Calculated properties

Mo6TaTi2(010) slab in C2/m, 6.6 Å thick film by DFT-HSE06 (remark: doubtful: it includes the strain energy of another functional's geometry) → E_surf 3.22 J/m^2
Ga2Ti6As(10-10) slab in P-62m, 18.1 Å thick film by PET-OMAD-S (machine-learned potential) → E_surf 2.03 J/m^2
sodium nickelate(010) slab in Pmmn, 9.0 Å thick film by DFT-HSE06 (remark: doubtful: it includes the strain energy of another functional's geometry) → E_surf -0.10 J/m^2
Cd5STe4(11-20) slab in R3m, 4.5 Å thick film by DFT-r2SCAN → E_surf 0.22 J/m^2
AgKC2(110) slab in P4/mmm, 6.0 Å thick film by PET-OMat-S (machine-learned potential) → E_surf 0.10 J/m^2
Ti6CSb2(101) slab in Fm-3m, 19.1 Å thick film by PET-OMat-S (machine-learned potential) → E_surf 1.25 J/m^2
Mg2C in Fm-3m, (111) surface, 12.5 Å film by LDA (VWN) (remark: doubtful: it includes the strain energy of another functional's geometry) → E_surf 1.06 J/m^2
InAgAu(100) slab in P4/nmm, 8.9 Å thick film by DFT (LDA) (remark: doubtful: it includes the strain energy of another functional's geometry) → E_surf 1.15 J/m^2
Zn2Ge3O8(100) slab in C2/m, 14.4 Å thick film by DFT-r2SCAN → E_surf 0.59 J/m^2
Eu2CN2Cl2(100) slab in C2/m, 4.7 Å thick film by DFT-PBEsol → E_surf 0.64 J/m^2
PdSrP(100) slab in I41md, 8.4 Å thick film by PET-OMAD-S (machine-learned potential) → E_surf 0.94 J/m^2
SnSr2O2S2(010) slab in C2/m, 3.8 Å thick film by r2SCAN+D3(BJ) → E_surf 0.73 J/m^2